First-principles data

r2SCAN+rVV10 run on Cs3SiB11H2 (space group C2/m, #12) finished: E_form = -0.15 eV atom⁻¹
r2SCAN run on Pt2Ge (space group I4/mmm, #139) finished: E_form = -0.43 eV atom⁻¹
r2SCAN run on LaPtThN3 (space group Imm2, #44) finished: E_form = -1.30 eV atom⁻¹
r2SCAN run on SmMgGe (space group P4/nmm, #129) finished: E_form = -0.69 eV atom⁻¹
r2SCAN+rVV10 run on ordered Ge0.2Si0.8C (space group I-4, #82) finished: E_form = -0.19 eV atom⁻¹
PBEsol run on CsSc9Se12 (space group P31m, #157) finished: E_form = -1.70 eV atom⁻¹
r2SCAN run on Eu3GaO (space group P4/mbm, #127) finished: E_form = -1.45 eV atom⁻¹
r2SCAN run on PdGa2S4 (space group P2/c, #13) finished: E_form = -0.60 eV atom⁻¹